{"compound": "SbRuO3", "space_group": "Pm-3m", "method": "revTPSS", "remark": "doubtful", "magnetization M [Bohr magnetons per atom]": 0.21}
{"compound": "hexagonal Co₆In₂SnSb", "space_group": "P6̄m2, #187", "method": "r2SCAN", "magnetization M [Bohr magnetons per atom]": 0.83}
{"compound": "orthorhombic Y₂Nb₃FeGe₄", "space_group": "C222, #21", "method": "v2-sregTM", "magnetization M [Bohr magnetons per atom]": 0.25}
{"compound": "tetragonal Ti₂Ir₂Co₂ZnGa", "space_group": "P4̄m2, #115", "method": "r²SCAN+SOC", "magnetization M [Bohr magnetons per atom]": 0.15}
{"compound": "rhombohedral Fe₄CoAl₂", "space_group": "R3̄m, #166", "method": "r2SCAN", "magnetization M [Bohr magnetons per atom]": 1.53}
{"compound": "trigonal LaIrBiO₆", "space_group": "P3̄1c, #163", "method": "PBEsol", "magnetization M [Bohr magnetons per atom]": 0.11}
{"compound": "CuMnO2", "space_group": "P-1", "system": "+1% uniaxial strain along [100], other dimensions held", "method": "PBEsol+U", "magnetization M [Bohr magnetons per atom]": 0.00}
{"compound": "orthorhombic MnFeCoNi₅", "space_group": "Amm2, #38", "method": "PBEsol", "magnetization M [Bohr magnetons per atom]": 1.27}
{"compound": "hexagonal CuMnS₂", "space_group": "P6₃/mmc, #194", "method": "vdW-DF", "magnetization M [Bohr magnetons per atom]": 0.51}
{"compound": "monoclinic MnGeSe₄", "space_group": "C2/m, #12", "method": "HSE06", "magnetization M [Bohr magnetons per atom]": 0.48}
{"compound": "rhombohedral Fe₂Co₂Pd₃", "space_group": "R3m, #160", "system": "(0001) plane strained biaxially by +0.8%", "method": "PBEsol", "magnetization M [Bohr magnetons per atom]": 1.42}
{"compound": "trigonal BaFeSbO₆", "space_group": "P312, #149", "system": "magnetic moments reversed on every other (0001) plane", "method": "HSE06", "magnetization M [Bohr magnetons per atom]": 0.00}